Calculated properties

Q: What does HSE06 give for a vacancy–Si defect pair (VO–SiLa) in hexagonal La2O3 (charge 0, spin 1/2, on the O site with 4 La at a mean 2.39 Å, about Cs symmetry, nucleus: La with 7 O at 2.36 to 2.77 Å, 3.99 Å from the atom with the most spin, mean of 2 alike) (remark: hardly checked against measurements for such a metal; this charge is never the stable one; the orbital term is left out, and may be large; the isotropic part lacks core polarization)?
A: The isotropic hyperfine constant a_iso of ¹³⁹La is 6.81 MHz and the anisotropic ¹³⁹La hyperfine coupling constant b (A∥ = a + 2b) is 0.24 MHz.